Crystal & Space group & Case & Method & EA [eV] \\
\hline
ZrTiSnS6 & - & neutral Sn-on-Ti antisite in a sheet, 36-atom cell & LDA & 6.10 \\
KBr2 & No. 12 & (010) slab, 9.8 Å film & r²SCAN & 3.94 \\
YScAu2Ge2 & No. 156 & (11-20) slab, 8.7 Å film & r²SCAN+D3(BJ)+SOC & 3.97 \\
BaMgBiH & No. 129 & (100) slab, 7.1 Å film & r²SCAN+D3(BJ) & 2.63 \\